Simulation summary

formula  space group  method  position of the hole polaron level relative to the valence band edge [eV]  energy gain upon hole self-trapping [eV]
Cs2TcO3F3  Cmc2_1, no. 36  r²SCAN+rVV10  2.76  1.03
AgInZrF8  Cc, no. 9  r²SCAN  3.09  1.51
elpasolite Cs2NaLuCl6  -  r²SCAN+rVV10  2.70  0.89
Rb13K4CuC18O18N18  C2, no. 5  r²SCAN  3.21  1.63
KNaSbAsF10  P-1, no. 2  r²SCAN+rVV10  4.44  2.21
CaMgS2  P3m1, no. 156  r²SCAN+rVV10  0.98  0.33
LiLaNdSbO6  P-1, no. 2  r²SCAN  1.87  0.61
sodium aluminum dioxide  P4_12_12, no. 92  r²SCAN  1.97  0.66